DFT-r2SCAN gives La₃MnFeS₇ [No. 173] a m_e* of 45.00 m₀.
r2SCAN+U predicts that TiV2O6 [C2/m] has a volume of 13 Å3/atom.
r2SCAN shifted to the HSE06 gap predicts that Na₅Y₄Si₄O₁₆F [No. 82] has a photon energy hν at the 1 per micron onset of direct absorption of 7.04 eV, a theoretical excess of the optical onset over the energy gap of 0.35 eV, a photon energy hν at the 10 per micron onset of direct absorption of 7.64 eV, a 589 nm absorption coefficient due to k-conserving transitions of 0.00 per μm and an ideal solar cell efficiency for a 0.5 μm thick absorber with direct absorption only of 0.0 %.
DFT-r2SCAN predicts that TiIr₂ [No. 12] has an enthalpy of formation of -0.8 eV atom⁻¹.
DFT-r2SCAN gives HfPd₃Au₂ [No. 65] a density of electronic states at ε_F of 0.30 per eV per atom.
r2SCAN+U predicts that Rb₂UI₄F₂ [No. 12] has an electron effective mass m_n* (density of states) of 21 m₀, a 300 K effective density of conduction-band states N_C of 2.5e+21 cm⁻³, an energy separation to the next conduction band of the same spin of 0.00 eV, an energy separation to the opposite-spin conduction band minimum of 0.58 eV, a m_h of 2.4 m₀ and a valence-band density-of-states effective mass of 1.4 m₀.
DFT-r2SCAN predicts that NbV₂Rh [No. 131] has a N_4d(E_F) of Nb in states/(eV·Nb atom) of 0.47, a N_3d(E_F) of V in states/(eV·V atom) of 0.72 and a N_4d(E_F) of Rh in states/(eV·Rh atom) of 0.31.
DFT-r2SCAN gives Y₂AuSn [No. 38] a CIELAB lightness L* of 76, a CIELAB a* of -3, a yellowness (b*) of 9 and a CIELAB chroma of 10.
DFT-r2SCAN predicts that MnPd3Ge2 [Pnma] has a volume scaling exponent of the magnetic moment of 0.42 and a bulk modulus B of 138 GPa.
r2SCAN+rVV10 predicts that Au₂TeS [No. 8] has a compression modulus of 31 GPa.
DFT-r2SCAN predicts that afwillite (Ca₃Si₂O₆(OH)₂·2H₂O) has an occupation n_1s per H atom of 0.4, a mean energy of the filled hydrogen 1s states measured from the valence band edge of -6.72 eV, an occupation n_3p per Si atom of 0.9, a mean energy of the filled silicon 3p states measured from the valence band edge of -3.51 eV, an occupation n_2p per O atom of 5.2 and a mean energy of the filled oxygen 2p states measured from the valence band edge of -2.44 eV.
r2SCAN+U predicts that BiCrTeO₆ [No. 163] has a Bi-site V_zz of -11.5 ×10²¹ V/m², a η_Q(Bi) of 0.01, a magnitude of the Bi quadrupole coupling constant of 118 MHz, a highest NQR transition frequency for Bi of 19.6 MHz, a Cr-site V_zz of 0.87 ×10²¹ V/m² and a η_Q(Cr) of 0.01.
DFT-r2SCAN gives the 193Ir Mössbauer spectrum of ScIrPtAl [No. 216] an Ir isomer shift δ (vs. Ir metal) of 0.46 mm/s and a QS(Ir) of 0.00 mm/s.
DFT-r2SCAN predicts that Ca₂Sn₃ [No. 127] has an ε″ (interband, 3 eV) of 14 and an ε″ (interband, 5 eV) of 5.6.
DFT-r2SCAN predicts that La5RhZn2 [Pbam] has a mean La Bader volume of 27.6 Å^3, a mean Rh Bader volume of 33.2 Å^3 and a mean Zn Bader volume of 32.2 Å^3.
DFT-r2SCAN predicts that Sr4CaB3N6 [Im-3m] has an ε″ (interband, 0.5 eV) of 13, an ε″ (interband, 0.75 eV) of 4.3, an ε″ (interband, 1 eV) of 1.2, an ε″ (interband, 1.25 eV) of 1.4, an ε″ (interband, 1.5 eV) of 0.79 and an ε″ (interband, 2 eV) of 0.23.
DFT-r2SCAN gives Ba₃SrMo₄O₁₆ [No. 1] a pressure derivative of the band gap of -1.8 meV/GPa, a theoretical dE_g/d ln V of 0.11 eV and a bulk modulus B of 65.0 GPa.
DFT-r2SCAN gives KGdP₂O₇ [No. 5] an electron effective mass m_n* (density of states) of 37 m₀, a 300 K effective density of conduction-band states N_C of 5.6e+21 cm⁻³, an energy separation to the next conduction band of the same spin of 0.04 eV, an energy separation to the opposite-spin conduction band minimum of 1.24 eV, a m_h of 8.3 m₀ and a valence-band density-of-states effective mass of 7.1 m₀.
DFT-r2SCAN predicts that La2ScPt7P3 [I-4m2] has a modulus of elasticity in shear of 60.0 GPa, a Young's modulus E of 161 GPa, a Poisson's ratio ν of 0.34, a mass density of 12.7 g cm⁻³, a bulk modulus B of 167 GPa and a Ranganathan–Ostoja-Starzewski anisotropy index of 0.35.
r2SCAN shifted to the HSE06 gap with spin–orbit coupling predicts that CsSrBiBr₆ [No. 149] has a photon energy hν at the 1 per micron onset of direct absorption of 3.29 eV, a theoretical excess of the optical onset over the energy gap of 0.03 eV, a photon energy hν at the 10 per micron onset of direct absorption of 3.39 eV, a 589 nm absorption coefficient due to k-conserving transitions of 0.00 per μm and an ideal solar cell efficiency for a 0.5 μm thick absorber with direct absorption only of 2.3 %.
r2SCAN+rVV10 gives K3LaY2Te6 [C2/m] a volume of 36 Å3/atom.
DFT-r2SCAN predicts that BaCrPu₂N₄ [No. 63] has a μ_Ba of 0.07 μB, a μ_Cr of 1.98 μB and a μ_Pu of 4.10 μB.
r2SCAN+rVV10 predicts that BaGd₂Te₄ [No. 62] has an electron effective mass m_n* (density of states) of 0.58 m₀, a 300 K effective density of conduction-band states N_C of 1.1e+19 cm⁻³, an energy separation to the next conduction band of the same spin of 0.18 eV, a m_h of 0.62 m₀, a valence-band density-of-states effective mass of 0.97 m₀ and a valence band effective density of states N_v at 300 K of 2.4e+19 cm⁻³.
DFT-r2SCAN gives Sc₂Ru [No. 139] an ε_1 at 633 nm of 0.94 and an imaginary part of the dielectric constant at a wavelength of 633 nm of 14.